Calculated properties

thorium indium lead telluride (ThIn₂PbTe₄) (space group P2/m, No. 10), Te-site Br (next to 3 In, 2 Pb and 1 Th), 1-in-16 replacement by r²SCAN+rVV10 (remark: doubtful: it includes the strain energy of another functional's geometry) → substitutional energy -0.41 eV